Relaxed structures from a DFT study of these cases:
- a 2-atom In cluster on Ag(111)
- a single In adatom on Ag(111)
- a 3-atom In cluster on Ag(111)
- a 4-atom In cluster on Ag(111)
- a 5-atom In cluster on Ag(111)
- a 6-atom In cluster on Ag(111)

They can include metastable forms and reference structures, such as a clean host or a free molecule. Learned potentials proposed many of the starting structures, and made any amorphous part.

A slab (Ag64In), relaxed in r2SCAN+rVV10 with the first 32 atoms held:
65
Lattice="11.5315 0 0 5.7657 9.9866 0 0 0 25.6" pbc="T T F"
Ag 1.441 0.832 2
Ag 4.324 0.832 2
Ag 7.207 0.832 2
Ag 10.09 0.832 2
Ag 2.883 3.329 2
Ag 5.766 3.329 2
Ag 8.649 3.329 2
Ag 11.532 3.329 2
Ag 4.324 5.826 2
Ag 7.207 5.826 2
Ag 10.09 5.826 2
Ag 12.973 5.826 2
Ag 5.766 8.322 2
Ag 8.649 8.322 2
Ag 11.532 8.322 2
Ag 14.414 8.322 2
Ag 2.883 1.664 4.354
Ag 5.766 1.664 4.354
Ag 8.649 1.664 4.354
Ag 11.532 1.664 4.354
Ag 4.324 4.161 4.354
Ag 7.207 4.161 4.354
Ag 10.09 4.161 4.354
Ag 12.973 4.161 4.354
Ag 5.766 6.658 4.354
Ag 8.649 6.658 4.354
Ag 11.532 6.658 4.354
Ag 14.414 6.658 4.354
Ag 7.207 9.154 4.354
Ag 10.09 9.154 4.354
Ag 12.973 9.154 4.354
Ag 15.856 9.154 4.354
Ag 2.88 0.001 6.664
Ag 4.324 2.494 6.669
Ag 7.207 2.497 6.676
Ag 10.085 2.497 6.676
Ag 12.969 2.494 6.67
Ag 5.76 4.99 6.664
Ag 8.646 4.992 6.671
Ag 11.532 4.99 6.664
Ag 14.412 4.994 6.669
Ag 4.325 7.489 6.676
Ag 7.205 7.488 6.671
Ag 10.087 7.488 6.671
Ag 12.967 7.489 6.677
Ag 5.764 9.981 6.677
Ag 11.528 9.981 6.677
Ag 14.412 9.985 6.675
Ag 1.436 0.835 9.01
Ag 4.322 0.835 9.01
Ag 7.205 0.829 9.006
Ag 10.085 0.829 9.006
Ag 2.879 3.326 9.006
Ag 5.758 3.323 9.01
Ag 8.645 3.333 9.029
Ag 11.531 3.323 9.01
Ag 4.316 5.822 9.01
Ag 7.177 5.808 9.003
Ag 10.113 5.808 9.002
Ag 12.974 5.822 9.01
Ag 5.767 8.317 9.028
Ag 11.522 8.317 9.029
Ag 14.411 8.322 9.006
Ag 8.645 8.35 9.003
In 8.646 6.651 11.311

A slab (Ag64In), relaxed in r2SCAN+rVV10 with the first 32 atoms held:
65
Lattice="11.5315 0 0 5.7657 9.9866 0 0 0 25.6" pbc="T T F"
Ag 1.441 0.832 2
Ag 4.324 0.832 2
Ag 7.207 0.832 2
Ag 10.09 0.832 2
Ag 2.883 3.329 2
Ag 5.766 3.329 2
Ag 8.649 3.329 2
Ag 11.532 3.329 2
Ag 4.324 5.826 2
Ag 7.207 5.826 2
Ag 10.09 5.826 2
Ag 12.973 5.826 2
Ag 5.766 8.322 2
Ag 8.649 8.322 2
Ag 11.532 8.322 2
Ag 14.414 8.322 2
Ag 2.883 1.664 4.354
Ag 5.766 1.664 4.354
Ag 8.649 1.664 4.354
Ag 11.532 1.664 4.354
Ag 4.324 4.161 4.354
Ag 7.207 4.161 4.354
Ag 10.09 4.161 4.354
Ag 12.973 4.161 4.354
Ag 5.766 6.658 4.354
Ag 8.649 6.658 4.354
Ag 11.532 6.658 4.354
Ag 14.414 6.658 4.354
Ag 7.207 9.154 4.354
Ag 10.09 9.154 4.354
Ag 12.973 9.154 4.354
Ag 15.856 9.154 4.354
Ag 2.885 0 6.672
Ag 5.763 0.002 6.676
Ag 8.652 0.002 6.676
Ag 11.53 0 6.672
Ag 1.442 2.497 6.67
Ag 4.326 2.495 6.673
Ag 7.208 2.497 6.676
Ag 10.09 2.495 6.672
Ag 5.766 4.993 6.677
Ag 8.65 4.993 6.677
Ag 11.533 4.995 6.672
Ag 14.414 4.995 6.673
Ag 4.325 7.49 6.676
Ag 7.208 7.491 6.677
Ag 10.091 7.49 6.676
Ag 12.974 7.487 6.676
Ag 1.441 0.803 9.01
Ag 4.32 0.835 9.028
Ag 7.207 0.83 9.01
Ag 10.095 0.835 9.027
Ag 2.907 3.343 9.012
Ag 5.77 3.328 9.014
Ag 8.645 3.328 9.014
Ag 11.507 3.343 9.011
Ag 4.326 5.829 9.014
Ag 7.208 5.825 9.012
Ag 10.089 5.829 9.013
Ag 12.973 5.82 9.028
Ag 5.764 8.319 9.014
Ag 8.651 8.319 9.014
Ag 11.533 8.323 9.01
Ag 14.413 8.323 9.01
In 1.442 2.493 11.337

A slab (Ag64In), relaxed in RPBE with the first 32 atoms held:
65
Lattice="11.9102 0 0 5.9551 10.3145 0 0 0 26.4407" pbc="T T F"
Ag 1.488 0.859 2.066
Ag 4.466 0.859 2.066
Ag 7.444 0.859 2.066
Ag 10.421 0.859 2.066
Ag 2.978 3.438 2.066
Ag 5.955 3.438 2.066
Ag 8.933 3.438 2.066
Ag 11.911 3.438 2.066
Ag 4.466 6.017 2.066
Ag 7.444 6.017 2.066
Ag 10.421 6.017 2.066
Ag 13.399 6.017 2.066
Ag 5.955 8.595 2.066
Ag 8.933 8.595 2.066
Ag 11.911 8.595 2.066
Ag 14.887 8.595 2.066
Ag 2.978 1.719 4.497
Ag 5.955 1.719 4.497
Ag 8.933 1.719 4.497
Ag 11.911 1.719 4.497
Ag 4.466 4.298 4.497
Ag 7.444 4.298 4.497
Ag 10.421 4.298 4.497
Ag 13.399 4.298 4.497
Ag 5.955 6.877 4.497
Ag 8.933 6.877 4.497
Ag 11.911 6.877 4.497
Ag 14.887 6.877 4.497
Ag 7.444 9.455 4.497
Ag 10.421 9.455 4.497
Ag 13.399 9.455 4.497
Ag 16.377 9.455 4.497
Ag 8.933 0 6.888
Ag 1.487 2.577 6.886
Ag 4.469 2.577 6.886
Ag 7.448 2.581 6.892
Ag 10.418 2.581 6.892
Ag 5.959 5.159 6.886
Ag 8.933 5.16 6.886
Ag 11.907 5.159 6.886
Ag 14.888 5.16 6.886
Ag 4.471 7.737 6.892
Ag 7.446 7.735 6.886
Ag 10.42 7.735 6.886
Ag 13.395 7.737 6.892
Ag 5.956 10.31 6.892
Ag 8.933 10.31 6.886
Ag 11.91 10.31 6.892
Ag 1.49 0.861 9.302
Ag 4.466 0.861 9.302
Ag 7.446 0.859 9.298
Ag 10.42 0.859 9.298
Ag 2.978 3.438 9.299
Ag 5.954 3.438 9.302
Ag 8.933 3.449 9.323
Ag 11.912 3.438 9.302
Ag 4.466 6.016 9.302
Ag 7.434 6.011 9.318
Ag 10.432 6.011 9.318
Ag 13.4 6.015 9.302
Ag 5.965 8.59 9.323
Ag 8.933 8.607 9.318
Ag 11.901 8.59 9.323
Ag 14.888 8.597 9.298
In 8.933 6.876 11.813

A slab (Ag64In), relaxed in PBEsol with the first 32 atoms held:
65
Lattice="11.467 0 0 5.7335 9.9307 0 0 0 25.4569" pbc="T T F"
Ag 1.433 0.827 1.989
Ag 4.3 0.827 1.989
Ag 7.167 0.827 1.989
Ag 10.034 0.827 1.989
Ag 2.867 3.31 1.989
Ag 5.734 3.31 1.989
Ag 8.601 3.31 1.989
Ag 11.467 3.31 1.989
Ag 4.3 5.793 1.989
Ag 7.167 5.793 1.989
Ag 10.034 5.793 1.989
Ag 12.901 5.793 1.989
Ag 5.734 8.275 1.989
Ag 8.601 8.275 1.989
Ag 11.467 8.275 1.989
Ag 14.333 8.275 1.989
Ag 2.867 1.655 4.33
Ag 5.734 1.655 4.33
Ag 8.601 1.655 4.33
Ag 11.467 1.655 4.33
Ag 4.3 4.138 4.33
Ag 7.167 4.138 4.33
Ag 10.034 4.138 4.33
Ag 12.901 4.138 4.33
Ag 5.734 6.621 4.33
Ag 8.601 6.621 4.33
Ag 11.467 6.621 4.33
Ag 14.333 6.621 4.33
Ag 7.167 9.103 4.33
Ag 10.034 9.103 4.33
Ag 12.9 9.103 4.33
Ag 15.767 9.103 4.33
Ag 2.864 0.001 6.623
Ag 4.3 2.48 6.629
Ag 7.167 2.483 6.636
Ag 10.028 2.483 6.636
Ag 12.897 2.48 6.629
Ag 5.728 4.962 6.623
Ag 8.598 4.964 6.63
Ag 11.467 4.962 6.623
Ag 14.331 4.965 6.629
Ag 4.301 7.447 6.636
Ag 7.165 7.446 6.63
Ag 10.03 7.446 6.631
Ag 12.895 7.448 6.636
Ag 5.731 9.926 6.636
Ag 11.464 9.926 6.636
Ag 14.331 9.929 6.634
Ag 1.428 0.83 8.947
Ag 4.298 0.83 8.947
Ag 7.165 0.824 8.943
Ag 10.028 0.824 8.943
Ag 2.863 3.308 8.943
Ag 5.726 3.304 8.947
Ag 11.467 3.304 8.947
Ag 4.292 5.789 8.947
Ag 7.137 5.776 8.94
Ag 10.057 5.775 8.94
Ag 12.902 5.789 8.947
Ag 8.596 8.303 8.941
Ag 14.33 8.275 8.944
Ag 8.597 3.314 8.966
Ag 5.735 8.27 8.966
Ag 11.458 8.27 8.966
In 8.598 6.614 11.236

A slab (Ag64In2), relaxed in r2SCAN+rVV10 with the first 32 atoms held:
66
Lattice="11.5315 0 0 5.7657 9.9866 0 0 0 25.6" pbc="T T F"
Ag 1.441 0.832 2
Ag 4.324 0.832 2
Ag 7.207 0.832 2
Ag 10.09 0.832 2
Ag 2.883 3.329 2
Ag 5.766 3.329 2
Ag 8.649 3.329 2
Ag 11.532 3.329 2
Ag 4.324 5.826 2
Ag 7.207 5.826 2
Ag 10.09 5.826 2
Ag 12.973 5.826 2
Ag 5.766 8.322 2
Ag 8.649 8.322 2
Ag 11.532 8.322 2
Ag 14.414 8.322 2
Ag 2.883 1.664 4.354
Ag 5.766 1.664 4.354
Ag 8.649 1.664 4.354
Ag 11.532 1.664 4.354
Ag 4.324 4.161 4.354
Ag 7.207 4.161 4.354
Ag 10.09 4.161 4.354
Ag 12.973 4.161 4.354
Ag 5.766 6.658 4.354
Ag 8.649 6.658 4.354
Ag 11.532 6.658 4.354
Ag 14.414 6.658 4.354
Ag 7.207 9.154 4.354
Ag 10.09 9.154 4.354
Ag 12.973 9.154 4.354
Ag 15.856 9.154 4.354
Ag 2.876 0.001 6.674
Ag 8.653 0.004 6.683
Ag 1.439 2.491 6.674
Ag 4.322 2.495 6.671
Ag 7.204 2.493 6.67
Ag 10.089 2.496 6.679
Ag 5.762 4.992 6.67
Ag 8.647 4.992 6.673
Ag 11.535 4.981 6.661
Ag 14.407 4.994 6.678
Ag 4.33 7.492 6.683
Ag 7.207 7.489 6.679
Ag 10.082 7.499 6.661
Ag 12.968 7.487 6.681
Ag 11.529 9.98 6.678
Ag 17.292 9.984 6.694
Ag 1.441 0.832 9.028
Ag 4.325 0.837 9.014
Ag 7.201 0.824 9.013
Ag 10.085 0.836 9.045
Ag 2.887 3.327 9.014
Ag 5.754 3.322 9.014
Ag 8.612 3.313 9.013
Ag 11.562 3.301 9.026
Ag 4.315 5.824 9.012
Ag 7.176 5.802 9.014
Ag 10.127 5.846 8.957
Ag 12.973 5.82 9.031
Ag 5.767 8.316 9.044
Ag 11.527 8.324 9.031
Ag 14.415 8.322 9.007
Ag 8.639 8.363 9.026
In 10.117 4.086 11.305
In 8.604 6.723 11.306

A slab (Ag64In2), relaxed in r2SCAN+rVV10 with the first 32 atoms held:
66
Lattice="11.5315 0 0 5.7657 9.9866 0 0 0 25.6" pbc="T T F"
Ag 1.441 0.832 2
Ag 4.324 0.832 2
Ag 7.207 0.832 2
Ag 10.09 0.832 2
Ag 2.883 3.329 2
Ag 5.766 3.329 2
Ag 8.649 3.329 2
Ag 11.532 3.329 2
Ag 4.324 5.826 2
Ag 7.207 5.826 2
Ag 10.09 5.826 2
Ag 12.973 5.826 2
Ag 5.766 8.322 2
Ag 8.649 8.322 2
Ag 11.532 8.322 2
Ag 14.414 8.322 2
Ag 2.883 1.664 4.354
Ag 5.766 1.664 4.354
Ag 8.649 1.664 4.354
Ag 11.532 1.664 4.354
Ag 4.324 4.161 4.354
Ag 7.207 4.161 4.354
Ag 10.09 4.161 4.354
Ag 12.973 4.161 4.354
Ag 5.766 6.658 4.354
Ag 8.649 6.658 4.354
Ag 11.532 6.658 4.354
Ag 14.414 6.658 4.354
Ag 7.207 9.154 4.354
Ag 10.09 9.154 4.354
Ag 12.973 9.154 4.354
Ag 15.856 9.154 4.354
Ag 2.888 0 6.676
Ag 1.442 2.497 6.675
Ag 4.331 2.499 6.681
Ag 7.206 2.503 6.666
Ag 10.091 2.497 6.663
Ag 2.886 4.995 6.678
Ag 5.769 4.994 6.681
Ag 8.647 4.994 6.674
Ag 11.532 4.993 6.675
Ag 4.327 7.492 6.681
Ag 7.199 7.485 6.688
Ag 10.093 7.493 6.676
Ag 12.979 7.493 6.681
Ag 5.766 9.984 6.675
Ag 11.524 9.982 6.655
Ag 14.42 9.981 6.665
Ag 1.449 0.831 9.009
Ag 4.324 0.834 9.026
Ag 7.171 0.809 8.958
Ag 10.121 0.856 9.013
Ag 2.879 3.329 9.014
Ag 8.683 3.344 9.014
Ag 11.54 3.333 9.013
Ag 5.739 3.354 9.035
Ag 4.324 5.825 9.018
Ag 7.21 5.82 9.041
Ag 10.093 5.832 9.009
Ag 12.972 5.821 9.014
Ag 5.761 8.329 9.043
Ag 8.644 8.32 9.006
Ag 11.532 8.319 9.025
Ag 14.421 8.285 9.032
In 7.187 2.554 11.312
In 14.478 9.926 11.314

A slab (Ag64In2), relaxed in RPBE with the first 32 atoms held:
66
Lattice="11.9102 0 0 5.9551 10.3145 0 0 0 26.4407" pbc="T T F"
Ag 1.488 0.859 2.066
Ag 4.466 0.859 2.066
Ag 7.444 0.859 2.066
Ag 10.421 0.859 2.066
Ag 2.978 3.438 2.066
Ag 5.955 3.438 2.066
Ag 8.933 3.438 2.066
Ag 11.911 3.438 2.066
Ag 4.466 6.017 2.066
Ag 7.444 6.017 2.066
Ag 10.421 6.017 2.066
Ag 13.399 6.017 2.066
Ag 5.955 8.595 2.066
Ag 8.933 8.595 2.066
Ag 11.911 8.595 2.066
Ag 14.887 8.595 2.066
Ag 2.978 1.719 4.497
Ag 5.955 1.719 4.497
Ag 8.933 1.719 4.497
Ag 11.911 1.719 4.497
Ag 4.466 4.298 4.497
Ag 7.444 4.298 4.497
Ag 10.421 4.298 4.497
Ag 13.399 4.298 4.497
Ag 5.955 6.877 4.497
Ag 8.933 6.877 4.497
Ag 11.911 6.877 4.497
Ag 14.887 6.877 4.497
Ag 7.444 9.455 4.497
Ag 10.421 9.455 4.497
Ag 13.399 9.455 4.497
Ag 16.377 9.455 4.497
Ag 8.939 0.005 6.893
Ag 4.466 2.578 6.883
Ag 7.447 2.579 6.885
Ag 10.421 2.581 6.893
Ag 13.394 2.575 6.887
Ag 11.91 5.147 6.878
Ag 5.957 5.159 6.885
Ag 8.934 5.158 6.888
Ag 14.881 5.161 6.889
Ag 4.474 7.739 6.893
Ag 7.446 7.734 6.893
Ag 10.413 7.74 6.878
Ag 13.394 7.733 6.892
Ag 8.927 10.312 6.887
Ag 11.91 10.307 6.888
Ag 17.86 10.311 6.902
Ag 1.49 0.86 9.308
Ag 4.466 0.864 9.299
Ag 7.44 0.855 9.297
Ag 10.417 0.867 9.33
Ag 2.981 3.436 9.299
Ag 5.947 3.433 9.299
Ag 8.904 3.432 9.321
Ag 11.936 3.412 9.331
Ag 4.461 6.016 9.297
Ag 7.425 5.995 9.321
Ag 10.454 6.035 9.278
Ag 13.396 6.01 9.318
Ag 5.96 8.588 9.33
Ag 8.923 8.631 9.331
Ag 11.902 8.596 9.318
Ag 14.891 8.597 9.291
In 10.459 4.204 11.736
In 8.874 6.957 11.737

A slab (Ag64In2), relaxed in PBEsol with the first 32 atoms held:
66
Lattice="11.467 0 0 5.7335 9.9307 0 0 0 25.4569" pbc="T T F"
Ag 1.433 0.827 1.989
Ag 4.3 0.827 1.989
Ag 7.167 0.827 1.989
Ag 10.034 0.827 1.989
Ag 2.867 3.31 1.989
Ag 5.734 3.31 1.989
Ag 8.601 3.31 1.989
Ag 11.467 3.31 1.989
Ag 4.3 5.793 1.989
Ag 7.167 5.793 1.989
Ag 10.034 5.793 1.989
Ag 12.901 5.793 1.989
Ag 5.734 8.275 1.989
Ag 8.601 8.275 1.989
Ag 11.467 8.275 1.989
Ag 14.333 8.275 1.989
Ag 2.867 1.655 4.33
Ag 5.734 1.655 4.33
Ag 8.601 1.655 4.33
Ag 11.467 1.655 4.33
Ag 4.3 4.138 4.33
Ag 7.167 4.138 4.33
Ag 10.034 4.138 4.33
Ag 12.901 4.138 4.33
Ag 5.734 6.621 4.33
Ag 8.601 6.621 4.33
Ag 11.467 6.621 4.33
Ag 14.333 6.621 4.33
Ag 7.167 9.103 4.33
Ag 10.034 9.103 4.33
Ag 12.9 9.103 4.33
Ag 15.767 9.103 4.33
Ag 2.86 0.001 6.634
Ag 8.605 0.004 6.643
Ag 1.431 2.477 6.634
Ag 4.297 2.481 6.631
Ag 7.164 2.479 6.629
Ag 10.033 2.482 6.638
Ag 5.729 4.964 6.63
Ag 8.598 4.964 6.632
Ag 11.47 4.953 6.62
Ag 14.327 4.966 6.637
Ag 4.306 7.45 6.643
Ag 7.166 7.447 6.639
Ag 12.895 7.445 6.641
Ag 10.025 7.457 6.62
Ag 11.464 9.924 6.637
Ag 17.196 9.928 6.653
Ag 7.16 0.819 8.95
Ag 4.291 5.791 8.95
Ag 10.07 5.813 8.894
Ag 14.335 8.276 8.945
Ag 1.433 0.828 8.965
Ag 4.3 0.832 8.952
Ag 10.029 0.831 8.982
Ag 2.871 3.308 8.951
Ag 5.722 3.303 8.951
Ag 8.564 3.294 8.951
Ag 11.498 3.282 8.964
Ag 7.136 5.769 8.952
Ag 12.9 5.787 8.968
Ag 5.734 8.269 8.982
Ag 8.591 8.316 8.963
Ag 11.462 8.278 8.969
In 10.061 4.063 11.23
In 8.556 6.685 11.23

A slab (Ag64In3), relaxed in r2SCAN+rVV10 with the first 32 atoms held:
67
Lattice="11.5315 0 0 5.7657 9.9866 0 0 0 25.6" pbc="T T F"
Ag 1.441 0.832 2
Ag 4.324 0.832 2
Ag 7.207 0.832 2
Ag 10.09 0.832 2
Ag 2.883 3.329 2
Ag 5.766 3.329 2
Ag 8.649 3.329 2
Ag 11.532 3.329 2
Ag 4.324 5.826 2
Ag 7.207 5.826 2
Ag 10.09 5.826 2
Ag 12.973 5.826 2
Ag 5.766 8.322 2
Ag 8.649 8.322 2
Ag 11.532 8.322 2
Ag 14.414 8.322 2
Ag 2.883 1.664 4.354
Ag 5.766 1.664 4.354
Ag 8.649 1.664 4.354
Ag 11.532 1.664 4.354
Ag 4.324 4.161 4.354
Ag 7.207 4.161 4.354
Ag 10.09 4.161 4.354
Ag 12.973 4.161 4.354
Ag 5.766 6.658 4.354
Ag 8.649 6.658 4.354
Ag 11.532 6.658 4.354
Ag 14.414 6.658 4.354
Ag 7.207 9.154 4.354
Ag 10.09 9.154 4.354
Ag 12.973 9.154 4.354
Ag 15.856 9.154 4.354
Ag 5.771 4.996 6.646
Ag 2.887 0.003 6.672
Ag 1.451 2.502 6.678
Ag 4.329 2.499 6.681
Ag 7.211 2.488 6.67
Ag 10.09 2.5 6.678
Ag 2.887 4.996 6.681
Ag 8.648 4.994 6.682
Ag 11.536 4.996 6.672
Ag 7.208 7.489 6.683
Ag 10.11 7.501 6.694
Ag 12.975 7.499 6.691
Ag 15.85 7.497 6.67
Ag 5.769 9.985 6.678
Ag 11.54 9.984 6.69
Ag 14.412 9.985 6.683
Ag 1.442 0.832 9.012
Ag 4.298 0.814 9.011
Ag 7.238 0.822 9.038
Ag 10.104 0.841 9.016
Ag 2.868 3.32 9.037
Ag 8.659 3.327 9.03
Ag 11.532 3.33 9.012
Ag 5.813 3.357 8.98
Ag 7.221 5.833 9.03
Ag 10.09 5.828 9.012
Ag 12.945 5.812 9.011
Ag 4.373 5.851 8.98
Ag 5.769 8.331 9.031
Ag 8.651 8.321 9.012
Ag 14.421 8.353 9.038
Ag 11.543 8.329 9.09
In 5.786 1.556 11.325
In 14.337 6.728 11.325
In 4.35 4.173 11.361

A slab (Ag64In3), relaxed in RPBE with the first 32 atoms held:
67
Lattice="11.9102 0 0 5.9551 10.3145 0 0 0 26.4407" pbc="T T F"
Ag 1.488 0.859 2.066
Ag 4.466 0.859 2.066
Ag 7.444 0.859 2.066
Ag 10.421 0.859 2.066
Ag 2.978 3.438 2.066
Ag 5.955 3.438 2.066
Ag 8.933 3.438 2.066
Ag 11.911 3.438 2.066
Ag 4.466 6.017 2.066
Ag 7.444 6.017 2.066
Ag 10.421 6.017 2.066
Ag 13.399 6.017 2.066
Ag 5.955 8.595 2.066
Ag 8.933 8.595 2.066
Ag 11.911 8.595 2.066
Ag 14.887 8.595 2.066
Ag 2.978 1.719 4.497
Ag 5.955 1.719 4.497
Ag 8.933 1.719 4.497
Ag 11.911 1.719 4.497
Ag 4.466 4.298 4.497
Ag 7.444 4.298 4.497
Ag 10.421 4.298 4.497
Ag 13.399 4.298 4.497
Ag 5.955 6.877 4.497
Ag 8.933 6.877 4.497
Ag 11.911 6.877 4.497
Ag 14.887 6.877 4.497
Ag 7.444 9.455 4.497
Ag 10.421 9.455 4.497
Ag 13.399 9.455 4.497
Ag 16.377 9.455 4.497
Ag 2.982 0.003 6.884
Ag 1.498 2.584 6.89
Ag 4.465 2.579 6.891
Ag 7.437 2.567 6.882
Ag 10.417 2.581 6.888
Ag 2.977 5.155 6.891
Ag 5.948 5.153 6.868
Ag 8.925 5.154 6.891
Ag 11.915 5.159 6.884
Ag 7.438 7.73 6.891
Ag 10.436 7.744 6.901
Ag 13.395 7.739 6.899
Ag 16.363 7.736 6.882
Ag 5.955 10.309 6.888
Ag 11.911 10.31 6.899
Ag 14.876 10.307 6.895
Ag 4.441 0.847 9.313
Ag 7.459 0.843 9.334
Ag 1.487 0.857 9.292
Ag 10.424 0.861 9.295
Ag 2.965 3.431 9.336
Ag 8.928 3.429 9.312
Ag 11.908 3.438 9.292
Ag 5.987 3.451 9.292
Ag 4.493 6.037 9.293
Ag 7.441 6.015 9.31
Ag 10.417 6.014 9.29
Ag 13.376 6.001 9.312
Ag 5.945 8.596 9.312
Ag 8.928 8.593 9.291
Ag 14.881 8.616 9.335
Ag 11.916 8.599 9.371
In 5.997 1.561 11.754
In 4.489 4.309 11.768
In 14.769 6.986 11.755

A slab (Ag64In3), relaxed in PBEsol with the first 32 atoms held:
67
Lattice="11.467 0 0 5.7335 9.9307 0 0 0 25.4569" pbc="T T F"
Ag 1.433 0.827 1.989
Ag 4.3 0.827 1.989
Ag 7.167 0.827 1.989
Ag 10.034 0.827 1.989
Ag 2.867 3.31 1.989
Ag 5.734 3.31 1.989
Ag 8.601 3.31 1.989
Ag 11.467 3.31 1.989
Ag 4.3 5.793 1.989
Ag 7.167 5.793 1.989
Ag 10.034 5.793 1.989
Ag 12.901 5.793 1.989
Ag 5.734 8.275 1.989
Ag 8.601 8.275 1.989
Ag 11.467 8.275 1.989
Ag 14.333 8.275 1.989
Ag 2.867 1.655 4.33
Ag 5.734 1.655 4.33
Ag 8.601 1.655 4.33
Ag 11.467 1.655 4.33
Ag 4.3 4.138 4.33
Ag 7.167 4.138 4.33
Ag 10.034 4.138 4.33
Ag 12.901 4.138 4.33
Ag 5.734 6.621 4.33
Ag 8.601 6.621 4.33
Ag 11.467 6.621 4.33
Ag 14.333 6.621 4.33
Ag 7.167 9.103 4.33
Ag 10.034 9.103 4.33
Ag 12.9 9.103 4.33
Ag 15.767 9.103 4.33
Ag 2.871 0.003 6.631
Ag 1.443 2.488 6.637
Ag 4.304 2.485 6.64
Ag 7.171 2.474 6.629
Ag 10.034 2.486 6.637
Ag 2.871 4.968 6.64
Ag 5.739 4.968 6.606
Ag 8.6 4.966 6.642
Ag 11.472 4.968 6.632
Ag 7.167 7.447 6.642
Ag 12.902 7.457 6.65
Ag 15.762 7.455 6.629
Ag 5.737 9.929 6.638
Ag 11.475 9.928 6.649
Ag 14.332 9.929 6.642
Ag 10.053 7.459 6.653
Ag 1.434 0.828 8.949
Ag 4.274 0.81 8.948
Ag 5.78 3.339 8.918
Ag 11.467 3.311 8.949
Ag 4.349 5.818 8.917
Ag 10.034 5.796 8.949
Ag 12.872 5.779 8.949
Ag 8.602 8.274 8.95
Ag 7.197 0.818 8.975
Ag 10.048 0.836 8.953
Ag 2.852 3.302 8.974
Ag 8.61 3.309 8.967
Ag 7.181 5.801 8.967
Ag 5.737 8.284 8.968
Ag 11.478 8.283 9.027
Ag 14.34 8.307 8.976
In 5.753 1.547 11.249
In 14.257 6.691 11.249
In 4.326 4.15 11.286

A slab (Ag64In4), relaxed in r2SCAN+rVV10 with the first 32 atoms held:
68
Lattice="11.5315 0 0 5.7657 9.9866 0 0 0 25.6" pbc="T T F"
Ag 1.441 0.832 2
Ag 4.324 0.832 2
Ag 7.207 0.832 2
Ag 10.09 0.832 2
Ag 2.883 3.329 2
Ag 5.766 3.329 2
Ag 8.649 3.329 2
Ag 11.532 3.329 2
Ag 4.324 5.826 2
Ag 7.207 5.826 2
Ag 10.09 5.826 2
Ag 12.973 5.826 2
Ag 5.766 8.322 2
Ag 8.649 8.322 2
Ag 11.532 8.322 2
Ag 14.414 8.322 2
Ag 2.883 1.664 4.354
Ag 5.766 1.664 4.354
Ag 8.649 1.664 4.354
Ag 11.532 1.664 4.354
Ag 4.324 4.161 4.354
Ag 7.207 4.161 4.354
Ag 10.09 4.161 4.354
Ag 12.973 4.161 4.354
Ag 5.766 6.658 4.354
Ag 8.649 6.658 4.354
Ag 11.532 6.658 4.354
Ag 14.414 6.658 4.354
Ag 7.207 9.154 4.354
Ag 10.09 9.154 4.354
Ag 12.973 9.154 4.354
Ag 15.856 9.154 4.354
Ag 8.629 9.975 6.641
Ag 5.773 -0.001 6.671
Ag 8.652 0.007 6.688
Ag 1.448 2.502 6.667
Ag 4.328 2.503 6.67
Ag 7.203 2.494 6.68
Ag 10.087 2.497 6.696
Ag 2.885 4.999 6.671
Ag 5.774 4.993 6.687
Ag 8.647 4.99 6.696
Ag 11.533 4.994 6.688
Ag 4.329 7.492 6.679
Ag 7.199 7.483 6.672
Ag 10.098 7.493 6.667
Ag 12.979 7.489 6.671
Ag 17.288 9.982 6.672
Ag 4.272 0.802 8.929
Ag 7.231 0.828 9.04
Ag 10.088 0.833 9.047
Ag 1.401 0.864 8.981
Ag 8.648 3.328 9.045
Ag 11.537 3.342 9.04
Ag 2.894 3.39 9.015
Ag 5.775 3.352 9.039
Ag 4.332 5.837 9.025
Ag 7.207 5.823 9.047
Ag 10.105 5.822 9.039
Ag 12.984 5.832 9.03
Ag 8.656 8.27 8.982
Ag 11.589 8.3 9.015
Ag 14.428 8.323 9.025
Ag 5.739 8.307 9.054
In 5.757 1.666 11.33
In 7.201 9.152 11.325
In 2.701 1.922 11.386
In 10.22 8.877 11.385

A slab (Ag64In4), relaxed in r2SCAN+rVV10 with the first 32 atoms held:
68
Lattice="11.5315 0 0 5.7657 9.9866 0 0 0 25.6" pbc="T T F"
Ag 1.441 0.832 2
Ag 4.324 0.832 2
Ag 7.207 0.832 2
Ag 10.09 0.832 2
Ag 2.883 3.329 2
Ag 5.766 3.329 2
Ag 8.649 3.329 2
Ag 11.532 3.329 2
Ag 4.324 5.826 2
Ag 7.207 5.826 2
Ag 10.09 5.826 2
Ag 12.973 5.826 2
Ag 5.766 8.322 2
Ag 8.649 8.322 2
Ag 11.532 8.322 2
Ag 14.414 8.322 2
Ag 2.883 1.664 4.354
Ag 5.766 1.664 4.354
Ag 8.649 1.664 4.354
Ag 11.532 1.664 4.354
Ag 4.324 4.161 4.354
Ag 7.207 4.161 4.354
Ag 10.09 4.161 4.354
Ag 12.973 4.161 4.354
Ag 5.766 6.658 4.354
Ag 8.649 6.658 4.354
Ag 11.532 6.658 4.354
Ag 14.414 6.658 4.354
Ag 7.207 9.154 4.354
Ag 10.09 9.154 4.354
Ag 12.973 9.154 4.354
Ag 15.856 9.154 4.354
Ag 2.891 4.986 6.643
Ag 12.971 7.501 6.643
Ag 8.65 0.005 6.676
Ag 11.529 0.007 6.675
Ag 4.323 2.501 6.691
Ag 7.207 2.496 6.692
Ag 10.088 2.499 6.682
Ag 12.97 2.497 6.691
Ag 5.771 4.992 6.676
Ag 8.65 4.99 6.682
Ag 11.519 4.986 6.651
Ag 4.328 7.492 6.678
Ag 7.213 7.484 6.675
Ag 10.089 7.487 6.691
Ag 8.644 9.984 6.69
Ag 11.534 9.983 6.691
Ag 12.975 5.827 8.904
Ag 1.445 0.843 9.039
Ag 4.323 0.832 9.012
Ag 7.203 0.835 9.043
Ag 10.085 0.866 9.034
Ag 2.87 3.332 9.047
Ag 5.766 3.324 9.043
Ag 8.645 3.326 9.049
Ag 11.516 3.314 9.046
Ag 4.316 5.788 8.989
Ag 7.235 5.804 9.033
Ag 10.07 5.819 9.047
Ag 5.808 8.346 8.994
Ag 8.66 8.32 9.039
Ag 11.528 8.31 9.047
Ag 14.378 8.334 8.991
In 11.656 5.058 11.323
In 5.828 6.561 11.333
In 15.809 9.253 11.333
In 14.245 6.557 11.363
